Computed values

compound	symmetry	method	density [g/cm³]	energy above competing phases [meV/atom]	cohesive energy [eV/atom]	states at Fermi level [per eV per atom]
NaPd7CdTlB2	Pmma	r²SCAN	9.99	67	4.06	0.35